Computed values

CdHg$_{2}$Mg$_{2}$Te$_{5}$ [I$\bar{4}$m2] by LDA => C13 37.27 GPa, C33 51.63 GPa, C44 19.16 GPa, Poisson's ratio ν$_{H}$ in the Hill approximation 0.355, longitudinal wave velocity of the polycrystalline aggregate 3.192 km/s, transverse wave speed c$_{T}$ in a polycrystalline solid 1.511 km/s
chalcopyrite As$_{2}$GeMg, constrained to the MgSiAs$_{2}$ lattice by WC => C13 64.84 GPa, C33 73.42 GPa, C44 36.61 GPa, Poisson's ratio ν$_{H}$ in the Hill approximation 0.360, longitudinal wave velocity of the polycrystalline aggregate 4.841 km/s, transverse wave speed c$_{T}$ in a polycrystalline solid 2.261 km/s
SeTeZn$_{2}$ [P3m1] by AM05 => C13 39.06 GPa, C33 112.4 GPa, C44 20.05 GPa, Poisson's ratio ν$_{H}$ in the Hill approximation 0.328, longitudinal wave velocity of the polycrystalline aggregate 4.098 km/s, transverse wave speed c$_{T}$ in a polycrystalline solid 2.075 km/s
CsInS2 [I4/mcm] by PBEsol => C13 7.49 GPa, C33 96.66 GPa, C44 9.77 GPa, Poisson's ratio ν$_{H}$ in the Hill approximation 0.272, longitudinal wave velocity of the polycrystalline aggregate 3.046 km/s, transverse wave speed c$_{T}$ in a polycrystalline solid 1.704 km/s